Relaxed structures from a DFT study of these cases:
- a 2-atom Sb cluster on bare rutile TiO2(110)
- a single Sb adatom on bare rutile TiO2(110)
- a 3-atom Sb cluster on bare rutile TiO2(110)
- a 4-atom Sb cluster on bare rutile TiO2(110)
- a 5-atom Sb cluster on bare rutile TiO2(110)
- a 6-atom Sb cluster on bare rutile TiO2(110)

They can include metastable forms and reference structures, such as a clean host or a free molecule. Learned potentials proposed many of the starting structures, and made any amorphous part.

A slab (H12O78Sb3Ti36, net moment 0.4 μB), relaxed in r2SCAN+rVV10 with the first 54 atoms held:
129
Lattice="10.9719 0 0 3.3121 10.4601 0 0 0 28.6" pbc="T T F"
H 0.693 0.504 2
H 3.074 2.247 2
H 5.455 3.991 2
H 7.836 5.734 2
H 10.216 7.477 2
H 12.597 9.221 2
H 6.2 1.511 2.433
O 2.484 1.582 2.391
O 4.865 3.325 2.391
H 8.581 3.255 2.433
H 10.962 4.998 2.433
O 7.245 5.068 2.391
H 2.371 6.741 2.433
O 9.626 6.812 2.391
H 4.751 8.485 2.433
O 12.007 8.555 2.391
H 7.132 10.228 2.433
O 3.415 10.298 2.391
O 6.676 0.872 3.001
O 9.057 2.615 3.001
O 11.438 4.358 3.001
O 2.846 6.102 3.001
O 5.227 7.845 3.001
O 7.608 9.588 3.001
Ti 0 0 4.27
Ti 5.486 0 4.27
O 9.032 0.152 4.27
O 4.321 1.591 4.27
Ti 2.381 1.743 4.27
Ti 7.867 1.743 4.27
O 11.413 1.895 4.27
O 6.701 3.335 4.27
Ti 4.761 3.487 4.27
Ti 10.247 3.487 4.27
O 2.821 3.639 4.27
O 9.082 5.078 4.27
Ti 1.656 5.23 4.27
Ti 7.142 5.23 4.27
O 5.202 5.382 4.27
O 11.463 6.822 4.27
Ti 4.037 6.973 4.27
Ti 9.523 6.973 4.27
O 7.583 7.125 4.27
O 2.871 8.565 4.27
Ti 6.417 8.717 4.27
Ti 11.903 8.717 4.27
O 9.964 8.869 4.27
O 5.252 10.308 4.27
O 6.676 0.872 5.538
O 9.057 2.615 5.538
O 11.438 4.358 5.538
O 2.846 6.102 5.538
O 5.227 7.845 5.538
O 7.608 9.588 5.538
O 2.417 1.743 6.303
O 4.778 3.476 6.315
O 7.15 5.206 6.311
O 9.545 6.953 6.303
O 11.929 8.697 6.307
O 3.332 10.442 6.298
Ti 1.23 0.882 7.429
Ti 8.336 6.065 7.441
O 8.642 0.69 7.532
O 11.018 2.437 7.54
Ti 3.623 2.624 7.532
Ti 5.934 4.326 7.526
O 7.193 7.667 7.532
Ti 10.73 7.827 7.463
O 9.578 9.406 7.522
Ti 13.125 9.573 7.464
Ti 6.703 0.859 7.574
O 4.741 1.02 7.571
Ti 9.076 2.604 7.62
O 7.121 2.763 7.565
O 2.427 4.187 7.571
O 9.495 4.51 7.562
O 4.815 5.936 7.563
O 11.882 6.259 7.572
Ti 5.246 7.83 7.633
O 3.298 8.008 7.569
Ti 7.621 9.566 7.577
O 5.683 9.748 7.558
Ti 11.457 4.346 7.66
Ti 2.86 6.09 7.665
O 2.361 1.734 8.831
O 9.533 6.967 8.848
O 11.917 8.712 8.849
O 3.327 10.454 8.841
O 4.778 3.492 8.865
O 7.163 5.238 8.859
O 6.722 0.819 9.515
O 9.074 2.582 9.532
O 11.432 4.343 9.546
O 7.667 9.522 9.526
O 2.873 6.109 9.55
O 5.273 7.845 9.551
Ti 2.402 1.739 10.619
Ti 7.172 5.218 10.643
Ti 9.541 6.968 10.631
Ti 11.915 8.711 10.634
Ti 3.342 10.446 10.623
Ti 8.811 10.455 10.713
O 4.325 1.567 10.757
Ti 4.791 3.484 10.807
Ti 7.976 1.773 10.916
O 6.72 3.359 10.933
O 2.838 3.577 10.901
O 5.245 10.322 10.945
O 9.08 0.097 10.97
O 11.452 1.834 10.967
Ti 10.301 3.493 11.004
O 9.075 5.106 10.974
Ti 1.668 5.222 10.99
O 5.265 5.341 10.989
O 11.452 6.853 10.976
Ti 4.017 6.95 11.009
O 7.638 7.091 11
O 2.859 8.586 10.975
Ti 6.37 8.647 10.951
O 10.002 8.825 10.956
O 6.678 0.858 12.065
O 9.063 2.592 12.074
O 11.467 4.341 12.086
O 2.87 6.065 12.086
O 5.25 7.849 12.088
O 7.607 9.702 12.101
Sb 4.276 2.936 13.75
Sb 3.819 0.126 13.909
Sb 6.442 1.235 14.073

A slab (H12O78Sb3Ti36, net moment 0.4 μB), relaxed in r2SCAN+rVV10 with the first 54 atoms held:
129
Lattice="10.9719 0 0 3.3121 10.4601 0 0 0 28.6" pbc="T T F"
H 0.693 0.504 2
H 3.074 2.247 2
H 5.455 3.991 2
H 7.836 5.734 2
H 10.216 7.477 2
H 12.597 9.221 2
H 6.2 1.511 2.433
O 2.484 1.582 2.391
O 4.865 3.325 2.391
H 8.581 3.255 2.433
H 10.962 4.998 2.433
O 7.245 5.068 2.391
H 2.371 6.741 2.433
O 9.626 6.812 2.391
H 4.751 8.485 2.433
O 12.007 8.555 2.391
H 7.132 10.228 2.433
O 3.415 10.298 2.391
O 6.676 0.872 3.001
O 9.057 2.615 3.001
O 11.438 4.358 3.001
O 2.846 6.102 3.001
O 5.227 7.845 3.001
O 7.608 9.588 3.001
Ti 0 0 4.27
Ti 5.486 0 4.27
O 9.032 0.152 4.27
O 4.321 1.591 4.27
Ti 2.381 1.743 4.27
Ti 7.867 1.743 4.27
O 11.413 1.895 4.27
O 6.701 3.335 4.27
Ti 4.761 3.487 4.27
Ti 10.247 3.487 4.27
O 2.821 3.639 4.27
O 9.082 5.078 4.27
Ti 1.656 5.23 4.27
Ti 7.142 5.23 4.27
O 5.202 5.382 4.27
O 11.463 6.822 4.27
Ti 4.037 6.973 4.27
Ti 9.523 6.973 4.27
O 7.583 7.125 4.27
O 2.871 8.565 4.27
Ti 6.417 8.717 4.27
Ti 11.903 8.717 4.27
O 9.964 8.869 4.27
O 5.252 10.308 4.27
O 6.676 0.872 5.538
O 9.057 2.615 5.538
O 11.438 4.358 5.538
O 2.846 6.102 5.538
O 5.227 7.845 5.538
O 7.608 9.588 5.538
O 2.421 1.73 6.302
O 4.782 3.475 6.311
O 7.155 5.205 6.307
O 9.549 6.958 6.303
O 11.929 8.695 6.309
O 3.336 10.434 6.3
Ti 1.24 0.868 7.43
Ti 8.333 6.07 7.44
O 8.649 0.691 7.523
O 11.019 2.436 7.526
Ti 3.631 2.625 7.523
O 2.428 4.181 7.547
Ti 5.941 4.328 7.526
O 7.192 7.667 7.533
Ti 10.735 7.82 7.468
O 9.581 9.41 7.532
Ti 13.123 9.574 7.465
Ti 6.698 0.851 7.6
O 4.75 1.018 7.578
Ti 9.071 2.6 7.601
O 7.129 2.764 7.564
Ti 11.465 4.335 7.579
O 9.502 4.512 7.564
O 4.808 5.927 7.565
O 11.879 6.254 7.57
O 3.291 8 7.583
Ti 7.627 9.563 7.595
O 5.677 9.746 7.573
Ti 2.863 6.091 7.677
Ti 5.246 7.827 7.672
O 2.356 1.749 8.828
O 7.16 5.251 8.842
O 3.316 10.459 8.848
O 4.785 3.471 8.861
O 9.534 6.979 8.853
O 11.915 8.716 8.858
O 6.773 0.818 9.539
O 9.073 2.566 9.535
O 11.468 4.323 9.52
O 7.656 9.529 9.521
O 2.859 6.07 9.56
O 5.258 7.821 9.557
Ti 2.415 1.697 10.61
Ti 7.189 5.196 10.632
Ti 9.536 6.967 10.635
Ti 11.917 8.713 10.643
Ti 3.325 10.456 10.629
O 4.283 1.542 10.771
Ti 7.875 1.726 10.835
O 6.769 3.375 10.845
Ti 4.745 3.535 10.791
Ti 10.365 3.508 10.835
O 9.096 5.099 10.922
Ti 8.737 10.375 10.861
O 9.057 0.106 11.012
O 11.439 1.834 10.958
O 2.858 3.558 11.022
Ti 1.69 5.249 11.016
O 5.271 5.338 11.006
O 11.454 6.851 10.979
Ti 4.047 6.98 11.017
O 7.652 7.079 11.007
O 2.856 8.591 10.973
Ti 6.422 8.662 11.012
O 10.02 8.84 10.994
O 5.231 10.322 10.952
O 11.426 4.328 12.049
O 7.629 9.608 12.049
O 6.553 1.066 12.108
O 9.084 2.613 12.108
O 2.87 6.081 12.099
O 5.239 7.835 12.1
Sb 5.328 2.168 13.367
Sb 9.427 3.064 14.058
Sb 7.027 3.466 15.089

A slab (H12O78Sb3Ti36), relaxed in PBEsol with the first 54 atoms held:
129
Lattice="10.9719 0 0 3.3121 10.4601 0 0 0 28.6" pbc="T T F"
H 0.693 0.504 2
H 3.074 2.247 2
H 5.455 3.991 2
H 7.836 5.734 2
H 10.216 7.477 2
H 12.597 9.221 2
H 6.2 1.511 2.433
O 2.484 1.582 2.391
O 4.865 3.325 2.391
H 8.581 3.255 2.433
H 10.962 4.998 2.433
O 7.245 5.068 2.391
H 2.371 6.741 2.433
O 9.626 6.812 2.391
H 4.751 8.485 2.433
O 12.007 8.555 2.391
H 7.132 10.228 2.433
O 3.415 10.298 2.391
O 6.676 0.872 3.001
O 9.057 2.615 3.001
O 11.438 4.358 3.001
O 2.846 6.102 3.001
O 5.227 7.845 3.001
O 7.608 9.588 3.001
Ti 0 0 4.27
Ti 5.486 0 4.27
O 9.032 0.152 4.27
O 4.321 1.591 4.27
Ti 2.381 1.743 4.27
Ti 7.867 1.743 4.27
O 11.413 1.895 4.27
O 6.701 3.335 4.27
Ti 4.761 3.487 4.27
Ti 10.247 3.487 4.27
O 2.821 3.639 4.27
O 9.082 5.078 4.27
Ti 1.656 5.23 4.27
Ti 7.142 5.23 4.27
O 5.202 5.382 4.27
O 11.463 6.822 4.27
Ti 4.037 6.973 4.27
Ti 9.523 6.973 4.27
O 7.583 7.125 4.27
O 2.871 8.565 4.27
Ti 6.417 8.717 4.27
Ti 11.903 8.717 4.27
O 9.964 8.869 4.27
O 5.252 10.308 4.27
O 6.676 0.872 5.538
O 9.057 2.615 5.538
O 11.438 4.358 5.538
O 2.846 6.102 5.538
O 5.227 7.845 5.538
O 7.608 9.588 5.538
O 2.417 1.744 6.309
O 4.778 3.477 6.318
O 7.151 5.206 6.316
O 9.546 6.953 6.308
O 11.93 8.696 6.311
O 3.334 10.442 6.303
Ti 1.243 0.867 7.432
Ti 8.348 6.05 7.443
O 8.643 0.69 7.531
O 11.018 2.436 7.541
Ti 3.636 2.607 7.532
Ti 5.947 4.31 7.524
O 7.194 7.667 7.532
Ti 10.742 7.812 7.464
O 9.578 9.406 7.522
Ti 13.139 9.558 7.466
Ti 6.713 0.846 7.574
O 4.742 1.02 7.566
Ti 9.084 2.593 7.621
O 7.121 2.762 7.561
O 2.428 4.187 7.569
O 9.496 4.508 7.56
O 4.817 5.936 7.562
O 11.884 6.258 7.57
Ti 5.254 7.82 7.633
O 3.3 8.006 7.566
Ti 7.629 9.556 7.577
O 5.685 9.748 7.554
Ti 11.466 4.334 7.658
Ti 2.869 6.078 7.662
O 2.366 1.731 8.836
O 9.536 6.965 8.848
O 11.919 8.71 8.849
O 3.33 10.45 8.842
O 4.78 3.489 8.866
O 7.165 5.233 8.861
O 6.72 0.821 9.513
O 9.067 2.582 9.531
O 11.43 4.346 9.542
O 2.871 6.113 9.547
O 5.273 7.851 9.549
O 7.665 9.526 9.524
Ti 2.402 1.739 10.627
Ti 7.173 5.22 10.645
Ti 9.54 6.972 10.631
Ti 11.913 8.714 10.634
Ti 3.341 10.448 10.624
Ti 8.81 10.458 10.714
O 4.326 1.572 10.77
Ti 4.794 3.489 10.795
Ti 7.975 1.773 10.922
O 6.717 3.362 10.949
O 2.838 3.579 10.91
O 9.081 0.098 10.977
O 11.451 1.836 10.97
Ti 10.301 3.496 10.998
O 9.074 5.108 10.98
Ti 1.667 5.227 10.986
O 5.263 5.341 10.992
O 11.451 6.855 10.982
Ti 4.015 6.956 11.004
O 7.638 7.091 11.004
O 2.858 8.587 10.98
Ti 6.371 8.649 10.952
O 10.004 8.825 10.957
O 5.242 10.325 10.96
O 6.679 0.856 12.062
O 9.068 2.595 12.071
O 11.466 4.344 12.08
O 2.869 6.068 12.081
O 5.248 7.845 12.082
O 7.608 9.696 12.094
Sb 4.231 2.938 13.73
Sb 3.804 0.145 13.908
Sb 6.404 1.27 14.078

A slab (H12O78Sb3Ti36), relaxed in rev-vdW-DF2 with the first 54 atoms held:
129
Lattice="10.9719 0 0 3.3121 10.4601 0 0 0 28.6" pbc="T T F"
H 0.693 0.504 2
H 3.074 2.247 2
H 5.455 3.991 2
H 7.836 5.734 2
H 10.216 7.477 2
H 12.597 9.221 2
H 6.2 1.511 2.433
O 2.484 1.582 2.391
O 4.865 3.325 2.391
H 8.581 3.255 2.433
H 10.962 4.998 2.433
O 7.245 5.068 2.391
H 2.371 6.741 2.433
O 9.626 6.812 2.391
H 4.751 8.485 2.433
O 12.007 8.555 2.391
H 7.132 10.228 2.433
O 3.415 10.298 2.391
O 6.676 0.872 3.001
O 9.057 2.615 3.001
O 11.438 4.358 3.001
O 2.846 6.102 3.001
O 5.227 7.845 3.001
O 7.608 9.588 3.001
Ti 0 0 4.27
Ti 5.486 0 4.27
O 9.032 0.152 4.27
O 4.321 1.591 4.27
Ti 2.381 1.743 4.27
Ti 7.867 1.743 4.27
O 11.413 1.895 4.27
O 6.701 3.335 4.27
Ti 4.761 3.487 4.27
Ti 10.247 3.487 4.27
O 2.821 3.639 4.27
O 9.082 5.078 4.27
Ti 1.656 5.23 4.27
Ti 7.142 5.23 4.27
O 5.202 5.382 4.27
O 11.463 6.822 4.27
Ti 4.037 6.973 4.27
Ti 9.523 6.973 4.27
O 7.583 7.125 4.27
O 2.871 8.565 4.27
Ti 6.417 8.717 4.27
Ti 11.903 8.717 4.27
O 9.964 8.869 4.27
O 5.252 10.308 4.27
O 6.676 0.872 5.538
O 9.057 2.615 5.538
O 11.438 4.358 5.538
O 2.846 6.102 5.538
O 5.227 7.845 5.538
O 7.608 9.588 5.538
O 2.42 1.74 6.319
O 4.781 3.475 6.33
O 7.153 5.201 6.328
O 9.55 6.947 6.319
O 11.934 8.69 6.323
O 3.336 10.437 6.314
Ti 1.22 0.896 7.451
Ti 5.924 4.341 7.549
Ti 8.326 6.08 7.463
Ti 10.72 7.841 7.486
O 9.581 9.403 7.539
Ti 13.116 9.588 7.487
O 8.645 0.687 7.551
Ti 6.695 0.869 7.601
O 4.742 1.019 7.591
O 11.02 2.434 7.562
Ti 3.613 2.64 7.552
O 7.123 2.762 7.589
O 2.429 4.185 7.593
O 9.498 4.507 7.59
O 4.817 5.933 7.585
O 11.884 6.256 7.602
O 7.195 7.664 7.552
O 3.301 8.005 7.597
Ti 7.614 9.576 7.605
O 5.684 9.746 7.584
Ti 9.07 2.613 7.654
Ti 11.451 4.355 7.698
Ti 2.853 6.1 7.702
Ti 5.239 7.84 7.669
O 2.365 1.733 8.867
O 4.777 3.49 8.901
O 7.164 5.235 8.896
O 9.534 6.966 8.884
O 11.918 8.71 8.885
O 3.329 10.452 8.877
O 6.724 0.814 9.549
O 9.075 2.576 9.573
O 11.436 4.338 9.591
O 2.877 6.104 9.596
O 5.277 7.841 9.593
O 7.671 9.519 9.561
Ti 2.405 1.733 10.663
Ti 7.176 5.212 10.687
Ti 9.545 6.963 10.675
Ti 11.919 8.706 10.679
Ti 3.346 10.44 10.666
O 4.328 1.564 10.822
Ti 4.795 3.48 10.847
Ti 8.816 10.448 10.766
O 9.084 0.093 11.027
Ti 7.978 1.764 10.97
O 11.454 1.831 11.024
O 6.723 3.351 10.988
O 2.84 3.574 10.97
O 9.081 5.098 11.028
O 5.268 5.339 11.048
O 11.457 6.845 11.032
O 2.865 8.579 11.029
Ti 6.379 8.643 11.007
O 10.007 8.82 11.013
O 5.251 10.317 10.999
Ti 10.304 3.486 11.063
Ti 1.672 5.218 11.051
Ti 4.023 6.947 11.068
O 7.642 7.086 11.058
O 6.681 0.852 12.124
O 9.065 2.587 12.14
O 11.47 4.336 12.157
O 2.876 6.061 12.158
O 5.255 7.846 12.155
O 7.613 9.694 12.159
Sb 4.274 2.959 13.82
Sb 3.808 0.131 13.992
Sb 6.454 1.242 14.16

A slab (H12O78Sb3Ti36), relaxed in PBEsol with the first 54 atoms held:
129
Lattice="10.9719 0 0 3.3121 10.4601 0 0 0 28.6" pbc="T T F"
H 0.693 0.504 2
H 3.074 2.247 2
H 5.455 3.991 2
H 7.836 5.734 2
H 10.216 7.477 2
H 12.597 9.221 2
H 6.2 1.511 2.433
O 2.484 1.582 2.391
O 4.865 3.325 2.391
H 8.581 3.255 2.433
H 10.962 4.998 2.433
O 7.245 5.068 2.391
H 2.371 6.741 2.433
O 9.626 6.812 2.391
H 4.751 8.485 2.433
O 12.007 8.555 2.391
H 7.132 10.228 2.433
O 3.415 10.298 2.391
O 6.676 0.872 3.001
O 9.057 2.615 3.001
O 11.438 4.358 3.001
O 2.846 6.102 3.001
O 5.227 7.845 3.001
O 7.608 9.588 3.001
Ti 0 0 4.27
Ti 5.486 0 4.27
O 9.032 0.152 4.27
O 4.321 1.591 4.27
Ti 2.381 1.743 4.27
Ti 7.867 1.743 4.27
O 11.413 1.895 4.27
O 6.701 3.335 4.27
Ti 4.761 3.487 4.27
Ti 10.247 3.487 4.27
O 2.821 3.639 4.27
O 9.082 5.078 4.27
Ti 1.656 5.23 4.27
Ti 7.142 5.23 4.27
O 5.202 5.382 4.27
O 11.463 6.822 4.27
Ti 4.037 6.973 4.27
Ti 9.523 6.973 4.27
O 7.583 7.125 4.27
O 2.871 8.565 4.27
Ti 6.417 8.717 4.27
Ti 11.903 8.717 4.27
O 9.964 8.869 4.27
O 5.252 10.308 4.27
O 6.676 0.872 5.538
O 9.057 2.615 5.538
O 11.438 4.358 5.538
O 2.846 6.102 5.538
O 5.227 7.845 5.538
O 7.608 9.588 5.538
O 2.421 1.736 6.309
O 4.779 3.481 6.317
O 7.15 5.208 6.314
O 9.545 6.963 6.31
O 11.926 8.699 6.316
O 3.334 10.439 6.306
Ti 1.251 0.855 7.431
Ti 8.344 6.056 7.442
O 8.648 0.695 7.526
O 11.018 2.439 7.53
Ti 3.644 2.609 7.524
Ti 5.953 4.312 7.527
O 7.19 7.671 7.538
Ti 10.746 7.806 7.47
O 9.579 9.414 7.535
Ti 13.134 9.561 7.468
Ti 6.706 0.841 7.6
O 4.749 1.022 7.572
Ti 9.078 2.592 7.601
O 7.127 2.767 7.558
O 2.426 4.185 7.551
Ti 11.473 4.325 7.577
O 9.502 4.516 7.558
O 4.806 5.929 7.569
O 11.878 6.256 7.565
O 3.289 8.001 7.579
Ti 7.634 9.555 7.593
O 5.676 9.748 7.567
Ti 2.871 6.081 7.675
Ti 5.253 7.818 7.669
O 0.005 -0.001 8.848
O 2.361 1.75 8.832
O 7.16 5.248 8.846
O 4.784 3.471 8.867
O 9.533 6.981 8.853
O 11.914 8.717 8.857
O 6.768 0.829 9.536
O 9.063 2.578 9.533
O 11.463 4.331 9.52
O 7.65 9.543 9.519
O 2.852 6.074 9.559
O 5.251 7.83 9.555
Ti 0.008 0.004 10.629
Ti 2.409 1.705 10.615
Ti 7.187 5.201 10.637
Ti 9.53 6.976 10.636
Ti 11.912 8.721 10.644
O 4.279 1.553 10.796
Ti 7.873 1.733 10.833
Ti 4.738 3.549 10.783
Ti 10.361 3.518 10.835
O 6.757 3.382 10.864
O 9.092 5.11 10.935
Ti 8.733 10.381 10.86
O 9.056 0.112 11.01
O 11.434 1.841 10.958
O 2.855 3.566 11.032
Ti 1.684 5.262 11.015
O 5.266 5.347 11.011
O 11.448 6.86 10.988
Ti 4.041 6.992 11.012
O 7.647 7.087 11.007
O 2.85 8.599 10.981
Ti 6.418 8.671 11.006
O 10.016 8.846 10.996
O 5.226 10.331 10.963
O 11.421 4.335 12.05
O 7.627 9.609 12.046
O 6.558 1.066 12.102
O 9.079 2.619 12.103
O 2.864 6.092 12.094
O 5.235 7.843 12.094
Sb 5.32 2.153 13.359
Sb 9.409 3.122 14.052
Sb 7.004 3.433 15.106

A slab (H12O78Sb3Ti36), relaxed in rev-vdW-DF2 with the first 54 atoms held:
129
Lattice="10.9719 0 0 3.3121 10.4601 0 0 0 28.6" pbc="T T F"
H 0.693 0.504 2
H 3.074 2.247 2
H 5.455 3.991 2
H 7.836 5.734 2
H 10.216 7.477 2
H 12.597 9.221 2
H 6.2 1.511 2.433
O 2.484 1.582 2.391
O 4.865 3.325 2.391
H 8.581 3.255 2.433
H 10.962 4.998 2.433
O 7.245 5.068 2.391
H 2.371 6.741 2.433
O 9.626 6.812 2.391
H 4.751 8.485 2.433
O 12.007 8.555 2.391
H 7.132 10.228 2.433
O 3.415 10.298 2.391
O 6.676 0.872 3.001
O 9.057 2.615 3.001
O 11.438 4.358 3.001
O 2.846 6.102 3.001
O 5.227 7.845 3.001
O 7.608 9.588 3.001
Ti 0 0 4.27
Ti 5.486 0 4.27
O 9.032 0.152 4.27
O 4.321 1.591 4.27
Ti 2.381 1.743 4.27
Ti 7.867 1.743 4.27
O 11.413 1.895 4.27
O 6.701 3.335 4.27
Ti 4.761 3.487 4.27
Ti 10.247 3.487 4.27
O 2.821 3.639 4.27
O 9.082 5.078 4.27
Ti 1.656 5.23 4.27
Ti 7.142 5.23 4.27
O 5.202 5.382 4.27
O 11.463 6.822 4.27
Ti 4.037 6.973 4.27
Ti 9.523 6.973 4.27
O 7.583 7.125 4.27
O 2.871 8.565 4.27
Ti 6.417 8.717 4.27
Ti 11.903 8.717 4.27
O 9.964 8.869 4.27
O 5.252 10.308 4.27
O 6.676 0.872 5.538
O 9.057 2.615 5.538
O 11.438 4.358 5.538
O 2.846 6.102 5.538
O 5.227 7.845 5.538
O 7.608 9.588 5.538
O 2.426 1.726 6.318
O 4.785 3.473 6.326
O 7.157 5.2 6.323
O 9.553 6.953 6.32
O 11.934 8.688 6.326
O 3.341 10.428 6.316
O 8.652 0.688 7.541
Ti 1.23 0.882 7.451
O 11.023 2.433 7.545
Ti 3.621 2.639 7.544
Ti 5.932 4.341 7.546
Ti 8.323 6.084 7.462
Ti 10.725 7.835 7.491
Ti 13.113 9.589 7.488
Ti 6.692 0.861 7.63
O 4.751 1.016 7.603
Ti 9.066 2.61 7.63
O 7.13 2.762 7.587
O 2.432 4.18 7.568
Ti 11.458 4.345 7.607
O 9.506 4.511 7.589
O 4.81 5.924 7.588
O 11.881 6.251 7.599
O 7.193 7.663 7.556
O 3.294 7.996 7.614
O 9.584 9.407 7.551
Ti 7.62 9.573 7.626
O 5.679 9.742 7.602
Ti 2.857 6.099 7.716
Ti 5.239 7.836 7.71
O 2.36 1.747 8.864
O 4.784 3.471 8.898
O 7.161 5.247 8.878
O 9.534 6.979 8.889
O 11.916 8.714 8.895
O 3.317 10.457 8.885
O 6.778 0.815 9.574
O 9.074 2.562 9.57
O 11.473 4.315 9.56
O 2.863 6.062 9.607
O 5.262 7.815 9.605
O 7.662 9.526 9.561
Ti 2.419 1.692 10.653
Ti 7.193 5.19 10.675
Ti 9.54 6.962 10.68
Ti 11.922 8.706 10.688
Ti 3.329 10.449 10.673
O 4.293 1.54 10.829
Ti 4.75 3.531 10.826
Ti 7.882 1.718 10.889
O 6.766 3.367 10.902
Ti 10.367 3.5 10.885
Ti 8.746 10.369 10.912
O 11.442 1.828 11.015
O 9.101 5.092 10.974
O 11.459 6.842 11.033
O 2.862 8.582 11.029
O 5.239 10.315 11.006
O 9.064 0.1 11.07
O 2.862 3.552 11.085
Ti 1.694 5.242 11.075
O 5.275 5.336 11.066
Ti 4.052 6.975 11.079
O 7.655 7.075 11.066
Ti 6.428 8.657 11.07
O 10.026 8.835 11.053
O 11.427 4.32 12.115
O 7.635 9.607 12.115
O 6.565 1.052 12.169
O 9.086 2.608 12.166
O 2.872 6.075 12.171
O 5.245 7.832 12.172
Sb 5.321 2.157 13.447
Sb 9.456 3.05 14.141
Sb 7.037 3.438 15.206

A slab (H12O78Sb4Ti36), relaxed in r2SCAN+rVV10 with the first 54 atoms held:
130
Lattice="10.9719 0 0 3.3121 10.4601 0 0 0 28.6" pbc="T T F"
H 0.693 0.504 2
H 3.074 2.247 2
H 5.455 3.991 2
H 7.836 5.734 2
H 10.216 7.477 2
H 12.597 9.221 2
H 6.2 1.511 2.433
O 2.484 1.582 2.391
O 4.865 3.325 2.391
H 8.581 3.255 2.433
H 10.962 4.998 2.433
O 7.245 5.068 2.391
H 2.371 6.741 2.433
O 9.626 6.812 2.391
H 4.751 8.485 2.433
O 12.007 8.555 2.391
H 7.132 10.228 2.433
O 3.415 10.298 2.391
O 6.676 0.872 3.001
O 9.057 2.615 3.001
O 11.438 4.358 3.001
O 2.846 6.102 3.001
O 5.227 7.845 3.001
O 7.608 9.588 3.001
Ti 0 0 4.27
Ti 5.486 0 4.27
O 9.032 0.152 4.27
O 4.321 1.591 4.27
Ti 2.381 1.743 4.27
Ti 7.867 1.743 4.27
O 11.413 1.895 4.27
O 6.701 3.335 4.27
Ti 4.761 3.487 4.27
Ti 10.247 3.487 4.27
O 2.821 3.639 4.27
O 9.082 5.078 4.27
Ti 1.656 5.23 4.27
Ti 7.142 5.23 4.27
O 5.202 5.382 4.27
O 11.463 6.822 4.27
Ti 4.037 6.973 4.27
Ti 9.523 6.973 4.27
O 7.583 7.125 4.27
O 2.871 8.565 4.27
Ti 6.417 8.717 4.27
Ti 11.903 8.717 4.27
O 9.964 8.869 4.27
O 5.252 10.308 4.27
O 6.676 0.872 5.538
O 9.057 2.615 5.538
O 11.438 4.358 5.538
O 2.846 6.102 5.538
O 5.227 7.845 5.538
O 7.608 9.588 5.538
O 2.401 1.733 6.292
O 4.796 3.482 6.289
O 7.185 5.223 6.3
O 9.532 6.944 6.301
O 11.913 8.694 6.289
O 3.331 10.449 6.292
Ti 3.622 2.647 7.419
Ti 13.078 9.544 7.419
O 8.635 0.691 7.533
Ti 1.242 0.82 7.458
O 4.74 1.021 7.544
O 11.023 2.44 7.544
O 2.439 4.188 7.533
Ti 6.075 4.388 7.5
O 4.808 5.941 7.529
O 7.181 7.685 7.534
Ti 10.656 7.758 7.501
O 3.298 8 7.544
O 9.559 9.422 7.53
O 5.67 9.748 7.535
Ti 6.696 0.87 7.635
O 7.128 2.753 7.56
O 9.52 4.491 7.583
Ti 2.853 6.097 7.635
O 11.899 6.247 7.56
Ti 5.256 7.794 7.586
Ti 7.652 9.58 7.586
Ti 9.103 2.582 7.663
Ti 11.454 4.327 7.664
Ti 8.362 6.078 7.65
O 2.394 1.737 8.826
O 4.762 3.474 8.82
O 7.143 5.221 8.833
O 9.545 6.981 8.833
O 11.928 8.723 8.82
O 3.328 10.456 8.826
O 6.688 0.834 9.524
O 9.088 2.551 9.54
O 11.5 4.32 9.54
O 2.891 6.088 9.523
O 5.25 7.851 9.514
O 7.605 9.578 9.514
Ti 2.404 1.719 10.61
Ti 4.786 3.468 10.6
Ti 11.927 8.697 10.6
Ti 3.34 10.441 10.609
Ti 6.453 8.68 10.72
Ti 5.586 0.048 10.928
O 4.311 1.594 10.938
O 6.67 3.306 10.909
O 9.097 5.071 10.872
Ti 7.16 5.197 10.942
O 5.213 5.316 10.934
Ti 3.973 6.902 10.927
O 11.512 6.852 10.909
Ti 9.563 6.956 10.942
O 7.61 7.101 10.883
O 2.884 8.584 10.937
O 10.035 8.848 10.935
O 5.259 10.311 10.924
O 9.095 0.099 10.968
Ti 7.935 1.737 10.995
O 11.47 1.831 10.971
Ti 10.269 3.47 10.984
O 2.865 3.572 10.967
Ti 1.654 5.171 10.996
O 6.69 0.844 12.071
O 9.07 2.619 12.081
O 11.443 4.356 12.081
O 2.881 6.09 12.071
O 5.273 7.827 12.079
O 7.623 9.547 12.079
Sb 7.28 5.134 13.782
Sb 9.584 6.822 13.783
Sb 5.582 7.401 14.047
Sb 7.935 9.124 14.047
